r²SCANh predicts that monoclinic GaAl2P3 (space group Cc) has a volume of 20.4 Å^3/atom.
r²SCANh gives Sc2(SeO3)2(SeO4) (space group P21/c) a computed smallest direct gap of 5.53 eV, a computed energy gap including spin-orbit interaction of 5.47 eV, a volumetric mass density of 3.68 g/cm3 and a ΔE vs. competing phases of -12 meV atom⁻¹.